Computed values

- KGdBe2Ge2 (P-3m1): DFT-r2SCAN bulk modulus 50 GPa